First-principles data

At the DFT-r2SCAN level, Na2Cd11 in #200 shows a formation enthalpy of -0.11 eV atom⁻¹.